Simulation summary

amorphous oxide of Ga and Zn in the atomic ratio 1:5, Zn atom (bonded to 4 O; 3.35 Å from the defect) at interstitial H (charge -1; as H on metal; nearest metals Zn at 1.6 Å, Ga at 1.7 Å, Ga at 3.1 Å, Zn at 3.2 Å and Zn at 3.4 Å) / HSE06 on r²SCAN geometries (remark: such values missed their lab check; a learned potential made the glass; usually not the lowest form at this charge) / ⁶⁷Zn quadrupole coupling C_Q (eQV_zz/h) -23.0 MHz
amorphous oxide of In and Ga in the atomic ratio 1:2, O atom (neighbours Ga at 1.85 Å (which has 4 O), Ga at 1.87 Å (4 O), In at 2.37 Å (5 O); 2.79 Å from the defect) at an O vacancy (charge +1; the missing O was bonded to 1 In and 2 Ga; nearest metals Ga at 1.6 Å, In at 1.8 Å, Ga at 2.6 Å, Ga at 3.3 Å and In at 3.4 Å) / DFT (r2SCAN) (remark: not checked against measurements; a learned potential made the glass; this form is never the stable one in HSE06) / isotropic hyperfine interaction constant of the ¹⁷O nucleus -70.0 MHz / ¹⁷O hyperfine coupling A_xx (smallest-magnitude principal value) -60.3 MHz / ¹⁷O HFC tensor principal value of intermediate magnitude -60.6 MHz / ¹⁷O hyperfine principal value (largest in magnitude) -89.0 MHz
amorphous oxide of In and Zn in the atomic ratio 2:1, O atom (bonded to 3 In and 1 Zn; 3.00 Å from the defect) at an O vacancy holding one H (charge -1; as H on metal; the missing O was bonded to 3 In and 1 Zn; nearest metals In at 1.9 Å, In at 2.1 Å, In at 2.6 Å, Zn at 2.7 Å and In at 2.9 Å) / DFT (r2SCAN) (remark: not checked against measurements; a learned potential made the glass; it may ionize in a larger cell; metals trap two of the electrons, and in HSE06 such forms are almost never as stable as charge +1; without the cell's charged background, about 0.2 eV higher per unit of positive charge; with the core hole its sign may differ) / O 1s binding energy shift without final-state effects, relative to the O average in the defect-free film 0.65 eV / defect-induced initial-state shift in the O 1s binding energy of the same atom -0.01 eV
sphalerite-structure AlN:(Be,Ti) with 8.33 at.% Be and 8.33 at.% Ti relative to all cations, stress-free, Al40Be4Ti4N48 SQS supercell, one configuration / HSE06 on r²SCAN+rVV10 geometries (remark: not checked against measurements) / ΔE_v relative to wurtzite (anion alignment) -0.07 eV / LUMO level relative to the wurtzite phase's LUMO, aligned at the anions 0.07 eV
Si2N2O (space group Cmc21, No. 36), Al_Si-O_N, charge state +1, total spin 1/2, approximate point group C1 / hybrid DFT (HSE06) / integrated spin density summed over all Al sites -0.01 electrons / integrated spin density summed over all N sites 0.94 electrons / integrated spin density summed over all O sites 0.08 electrons / integrated spin density summed over all Si sites -0.01 electrons
In monomer on Pd(100) / transition-state theory on PBEsol (remark: the same calculation in r2SCAN+rVV10 missed its lab check on barriers; the prefactor is assumed, and may be tenfold off) / Γ_ex per path for adatom exchange with a surface atom at 25 °C 0.00025 s⁻¹ / Γ_ex per path for adatom exchange with a surface atom at 100 °C 0.44 s⁻¹ / Γ_ex per path for adatom exchange with a surface atom at 250 °C 2200 s⁻¹ / Γ_ex per path for adatom exchange with a surface atom at 400 °C 250000 s⁻¹
free-standing (-111) slab of monoclinic (P21/c) HfO2 with 6 cation layers, clean surfaces, 2 Y substituting for Hf and 1 O vacancy per 44 Å² cell, dopants in the subsurface (second) cation layer / r²SCAN+rVV10 (remark: not checked against measurements; includes a move of the O vacancy to the surface) / mean Y ECoN 6.6 / average nearest-neighbor bond length of Y 2.264 Å / mean QTAIM charge of Y 2.23 e / Y–Y nearest-neighbour separation 3.36 Å / distance from the O vacancy to the nearest Y atom 4.67 Å / mean bond-vector change far from the dopant atoms 0.06 Å
Os (space group P63/mmc), free-standing 3.01 nm thick (11-20) film, 22 atomic layers / RPBE on rescaled r²SCAN geometries (remark: not checked against measurements) / energy ΔE above the bulk crystalline phase (T = 0 K) 0.228 eV per atom / surface excess energy based on nominal area at 0 K 3.86 J/m^2
FE o-phase ZrO2 (Pca2_1) containing clusters of adjacent substitutional Al atoms (12.5% of cations) and compensating O vacancies (3.12% of O sites), mechanically free, Zr28Al4O62 cell, monodomain, long axis as 1, polarization as 3, sign of P taken from the fluorite reference / DFT (r2SCAN) (remark: not checked against measurements) / elastic stiffness constant C44 70 GPa / elastic stiffness constant C55 29 GPa / elastic stiffness constant C66 88 GPa
OH-terminated α-cristobalite SiO2(101) with 4.9 single Si-OH groups per nm², band of the symmetric C-H stretch of CH3 bonded to Si (3 modes per cell) at the reacting site before the step O-SiMe3* + InMe3 → O-InMe2* + SiMe4 (earlier: SiMe3(NMe2) binds at O-H and loses NMe2 as HNMe2), in-plane cell area of 1.6 nm² / DFT-PBEsol (remark: not checked against measurements; rough, from few k-points) / in-plane IR intensity per cell (x + y) 6.9 km/mol
reconstructed clean m-HfO2(001) surface, subsequently with O exchanged for 2 F (2.8 per nm²), recoil ejection of HfF3 from the surface, single trajectory, E_recoil = 30.52 eV, HfF3 with its bridging ligands kicked collectively along the outward normal, 4 Hf–O + 3 F–Hf bonds to the surface, Hf depth 1.60 Å below the top atom, cell area 1.06 nm², 0 K / r²SCAN molecular dynamics / increase in potential energy at t = 92.49 fs 14.27 eV / increase in potential energy at t = 109.76 fs 15.58 eV / increase in potential energy at t = 129.3 fs 16.68 eV / increase in potential energy at t = 148.64 fs 18.09 eV / increase in potential energy at t = 173.13 fs 19.05 eV / increase in potential energy at t = 197.13 fs 19.44 eV
Mo(110) with no preadsorbed species, band of the C-C stretch of CH bonded to two C and Mo (mixed with the bend of CH bonded to two C and Mo; bend of CH bonded to two C and two Mo; the 2nd highest in wavenumber of 3 such; 2 modes per cell) at the reacting site after the step aniline → NHPh* + H* (aniline dissociates at a bond to H), in-plane cell area of 1.1 nm² / r²SCAN+rVV10 (remark: such values missed their lab check in r2SCAN+rVV10; the product may have lower forms) / harmonic vibrational frequency (intensity-weighted average) 1340 cm⁻¹ / harmonic wavenumber with deuterium substituted for hydrogen 1264 cm⁻¹
Nb (space group Im-3m, No. 229), germanium replacing niobium at the pure screw (1/2)⟨111⟩ dislocation, b = 1/2⟨111⟩, line direction ⟨111⟩, defect spacing of 8.5 Å along the line / DFT-PBEsol / bulk value of the shortest Ge bond length 2.81 Å / Löwdin charge of Ge in the bulk -0.50 e
amorphous oxide of In and Zn in the atomic ratio 1:3, O atom (bonded to 2 In and 2 Zn; 3.26 Å from the defect) at an O vacancy (charge 0; the missing O was bonded to 2 In and 2 Zn; nearest metals In at 1.5 Å, In at 2.0 Å, Zn at 2.5 Å, Zn at 2.9 Å and Zn at 3.0 Å) / DFT (r2SCAN) (remark: such values missed their lab check; a learned potential made the glass; includes a lasting rearrangement of the glass) / ¹⁷O NMR quadrupolar coupling parameter C_Q 2.13 MHz / η_Q 0.39
LaCl3(10-10) slab, reaction La* + 3 Cl* + 2 Hacnac(g) → La vacancy + LaCl(acnac)2(g) + 2 HCl(g) (acnac = 4-iminopent-2-en-2-olate) at a top La atom (originally bonded to 8 Cl), surface area of 1.96 nm² per cell / ωB97M-V//r²SCAN+rVV10 (remark: r2SCAN+rVV10 missed its lab check on which materials etch) / overall reaction energy per atom removed 5.17 eV
pristine β-Ga2O3(010), Hf atom (bonded to 4 Cl, and to 2 O of the surface) of intact adsorbed HfCl4, adsorbed at a surface density of 0.73 × 10¹⁴ per cm² / r²SCAN ΔSCF on r²SCAN+rVV10 geometries (remark: its lab check passed, but had no case like this; the surface is metastable, as it has a lower form; its calibration, in a metal, may not carry over; at best metastable, as a reacted form is lower; a bond of the surface opens; less sure for a transition metal in a compound) / Hf 4f7/2 BE (vs. E_vac of the adsorbate-free surface, one-point calibration to experiment) 23.08 eV
monoclinic ZrO2, Si_Zr-Y_Zr, charge 0, spin 1/2, about C1 symmetry, nucleus: Zr with 7 O at 2.05 to 2.27 Å, 2.27 Å from the atom with the most spin / PBEsol on HSE06 geometries (remark: a lower, rearranged state exists; the isotropic part is numerically unsure by about 3 MHz; the isotropic part lacks core polarization) / a_iso(⁹¹Zr) 5.29 MHz
gas-phase dissociative ionization e⁻ + Hf(NMe2)3(OH) → Hf(NMe2)2(OH) + NMe2⁺ (rearranged) + 2 e⁻ / PBE0-D3(BJ)//ωB97X-D3(BJ) (remark: not checked against measurements) / 0 K thermochemical threshold energy 9.80 eV
attack of HF on Sn(CH3)(OH)2-OSn(OH)2CH3 (a cluster representing a tin-oxo resist) that breaks the Sn–O bond in water, 3 added explicit waters, c(etchant) = 1 mol/L, via initial addition of the new group to the metal / r²SCAN-D4/SMD//B3LYP-D4 (remark: this method missed its lab check; includes the metal's uptake of water; the metal may hold too few waters; forms with a further bridge, which can be much lower, were left out) / Gibbs free energy of the reactant complex relative to the separated reactants at 25 °C -28.1 kJ/mol / G(TS1) − G(separated reactants) for Sn–F formation at 25 °C -11.4 kJ/mol / ΔG of the intermediate vs. separated reactants (bond intact, new ligand other than H2O on the metal, 25 °C) -57.2 kJ/mol / free energy of the second transition state (Sn–O bond breaking) relative to the isolated reactants at 25 °C -32.0 kJ/mol / Gibbs free energy of the product complex relative to the separated reactants at 25 °C -41.2 kJ/mol
Mo–O bond cleavage in MoO2(OH)-OMoO2OH (a cluster model of MoO3) by OH⁻ in aqueous solution, 1 extra explicit H2O, 1 M etchant, hydrolysis / ωB97M-V/SMD//B3LYP-D4 (remark: this method missed its lab check; includes the metal's uptake of water; the metal may hold too few waters; with so few waters the separated reactants lie too high, so the etchant seems too reactive; forms with a further bridge, which can be much lower, were left out) / Gibbs free energy of the reactant complex relative to the separated reactants at 25 °C -103.7 kJ/mol / ΔG(separated reactants → TS) at 25 °C for Mo–O rupture -92.2 kJ/mol / Gibbs free energy of the product complex relative to the separated reactants at 25 °C -99.8 kJ/mol
one H sitting in an O vacancy of amorphous In-Sb oxide having In:Sb = 5:1, q = 0, H–In = 1.86 and 1.90 Å, nearest O at 2.47 Å from H / DFT (r2SCAN) (remark: a learned potential made the glass) / net charge on H by Bader partitioning -0.46 e
first transition state in the aqueous cleavage of the Ti-N bond of TiF3-NHTi(OH)3 (a cluster model of the oxidised surface of a nitride of Ti) by HF2⁻, 3 further explicit waters, etchant at 1 mol/L, a path on which the metal first binds the new group; at this point: Ti-F forms and H transfer / B3LYP-D4/C-PCM / d(Ti–N) for the bond to the leaving group 2.179 Å / imaginary frequency magnitude 159 cm⁻¹ / length of the forming Ti–F bond 2.309 Å / angle θ between the incipient bond and the bond to the leaving group (LG) 110 degrees
NbC (space group Fm-3m, No. 225), Cl at a vacancy trap on the Nb sublattice, Cl surrounded by 5 Nb and 9 C, with matrix C pushed off the regular sites / DFT (r2SCAN) / QTAIM atomic charge q(Cl) -0.78 e / chlorine atomic volume V from Bader partitioning 15.9 Å³
initially clean asymmetric-dimer Si(100)-p(2×2) with HCl added to a coverage of 0.8 × 10¹⁴ cm⁻², recoil ejection of H from the surface, H atom 0.49 Å below the topmost atom, with 1 H-Si bond to the surface, recoil along the outward surface normal, 1.18 nm² cell, 0 K / r²SCAN molecular dynamics (remark: this method missed its lab check on differences between elements' cohesive energies) / E_th for recoil ejection 3.59 eV / ratio of the recoil energy threshold to the removal energy with atoms held fixed 1.03